DFT results

low-density a-InGaZnO4 (ρ = 5.24 g/cm³), O atom (bonded to 2 Ga and 1 Zn; 2.74 Å from the defect) at an O vacancy (charge 0; the missing O was bonded to 1 Ga and 2 Zn; nearest metals Ga at 1.6 Å, Zn at 1.7 Å, Zn at 2.1 Å, Zn at 2.9 Å and Ga at 3.0 Å) / r2SCAN meta-GGA (remark: such values missed their lab check; a learned potential made the glass; includes a lasting rearrangement of the glass) / ¹⁷O quadrupole coupling C_Q (eQV_zz/h) 5.48 MHz / η (EFG) 0.78
amorphous Ga-Zn oxide (Ga:Zn = 1:5), O atom (bonded to 4 Zn; 3.38 Å from the defect) at interstitial H (charge +1; as a hydroxyl; nearest metals Ga at 2.3 Å, Zn at 2.6 Å, Ga at 2.7 Å, Zn at 2.9 Å and Zn at 3.1 Å) / LAK on r2SCAN geometries (remark: such values missed their lab check; a learned potential made the glass) / ¹⁷O quadrupole coupling C_Q (eQV_zz/h) -1.53 MHz
amorphous In2O3, O atom (bonded to 3 In; 3.16 Å from the defect) at an O vacancy (charge 0; the missing O was bonded to 3 In; nearest metals In at 1.8 Å, In at 1.8 Å, In at 2.5 Å, In at 3.4 Å and In at 3.7 Å) / r2SCAN meta-GGA (remark: such values missed their lab check; a learned potential made the glass) / ¹⁷O quadrupole coupling C_Q (eQV_zz/h) 5.74 MHz / η (EFG) 0.28
amorphous multicomponent oxide with In, Ga and Zn cations in a mole ratio of 1:3:2, O atom (bonded to 1 In, 1 Ga and 1 Zn; 3.25 Å from the defect) at interstitial H (charge +1; as a hydroxyl; nearest metals Ga at 2.5 Å, Zn at 2.7 Å, In at 2.8 Å, Ga at 3.4 Å and Ga at 3.4 Å) / r2SCAN meta-GGA (remark: such values missed their lab check; a learned potential made the glass) / ¹⁷O quadrupole coupling C_Q (eQV_zz/h) 5.31 MHz / η (EFG) 0.52
amorphous multicomponent oxide with In, Ga and Zn cations in a mole ratio of 1:1:4, O atom (bonded to 1 Ga and 3 Zn at 1.86 to 2.03 Å), pristine, quenched model 3 / r2SCAN with semicore states (remark: such values missed their lab check; a learned potential made the glass) / ¹⁷O quadrupole coupling C_Q (eQV_zz/h) -2.66 MHz